Computed values

GGA-PBEsol gives Ru1 Si2 (Fm$\bar{3}$m, no. 225) an electronic density of states at the Fermi level N(E$_{F}$) of 0.834 states/eV per atom and a Fermi-surface average of v$_{F}$ of 5.338 10⁵ m/s.
PW91 gives Cd1 Mg3 (P6$_{3}$/mmc, no. 194) (remark: doubtful: the k-mesh, or the interpolation on it, may be too coarse) an electronic density of states at the Fermi level N(E$_{F}$) of 0.396 states/eV per atom.
GGA-PBEsol predicts that Cu1 O1 (Fm$\bar{3}$m, no. 225) (16 GPa) has an electronic density of states at the Fermi level N(E$_{F}$) of 0.656 states/eV per atom and a Fermi-surface average of v$_{F}$ of 5.036 10⁵ m/s.
LDA gives S1 Se1 Sn1 (P6$_{3}$mc, no. 186) (with the lattice vectors of WSSe) an electronic density of states at the Fermi level N(E$_{F}$) of 0.558 states/eV per atom.
LAK predicts that Ir1 Pt1 Si2 (Pmn2$_{1}$, no. 31) has an electronic density of states at the Fermi level N(E$_{F}$) of 0.120 states/eV per atom.
GGA-PBE predicts that Ge1 Ni2 Si1 (Pmc2$_{1}$, no. 26) (+1.5% isotropic strain within the (001) plane) has an electronic density of states at the Fermi level N(E$_{F}$) of 0.291 states/eV per atom.
rSCAN predicts that Mo1 Re1 Te4 (P$\bar{6}$m2, no. 187) has an electronic density of states at the Fermi level N(E$_{F}$) of 0.359 states/eV per atom, a spin polarization near the Fermi level of 82.37 % and a largest single-site spin moment (m$_{max}$) of 0.929 μ_B.
TPSS predicts that InGaBi2 (R3m) has an electronic density of states at the Fermi level N(E$_{F}$) of 0.106 states/eV per atom.